First-principles data

crystal; space group; case; theory; theoretical E_gap [eV]
monoclinic MgCdZn₂Se₄; No. 8; -; r2SCAN; 1.49
rhombohedral Cu₂SnCl₆; No. 146; two-dimensional (2D) nanosheet, 1 monolayer; HISS; 3.17
(0 1 0)-oriented orthorhombic BaHOBr surface; No. 62; 6.5 Å thick; r2SCAN; 4.83
monoclinic ZrSnS₂Te₂; No. 6; two-dimensional (2D) nanosheet, 3 monolayers; HSEsol; 0.00